First-principles data

[HSE06] interstitial O near the interface of monoclinic HfO2(001) on amorphous SiO2, 2.3 Å into the monoclinic HfO2 from interface 2, bonded to 3 Hf at charge 0, bonded to 3 Hf at charge -2 (remark: one site in one model; a metastable level; the defect moves or rebonds away from this site; this method missed its lab check): Fermi level above the monoclinic HfO2 VBM at which charge states 0 and -1 have equal formation energy = 2.31 eV, EC(m-HfO2) − E(0/-1) = 3.37 eV, (0/-1) charge transition level above the VBM of amorphous SiO2 = 2.91 eV, (0/-1) charge transition level below the CBM of amorphous SiO2 = 4.57 eV